β-Ga₂O₃ (space group C2/m), Be(Ga) defect, tetrahedral Ga site, charge +1, no free-carrier scattering, 1e20 defects/cm³, axes b < c < a / PBEsol (partly with r2SCAN force constants) + T-matrix and Boltzmann transport (remark: the same calculation in r2SCAN missed its lab check on dopants that give free carriers; the defect's scattering is probably a little low) / lattice thermal conductivity at 300 K (along a): 9.92 W/(m K) / lattice thermal conductivity at 300 K (along b): 16.0 W/(m K) / lattice thermal conductivity at 300 K (perpendicular to a and b): 13.1 W/(m K)
ZnInGaO₄ (space group R3m), As(Zn) defect, ordered model, charge +1, no free-carrier scattering, 1e20 defects/cm³ / r2SCAN + T-matrix and Boltzmann transport (remark: this method missed its lab check on dopants that give free carriers; the defect's scattering is probably a little low; the real, disordered material conducts heat much less well) / lattice thermal conductivity at 300 K (along c): 13.1 W/(m K)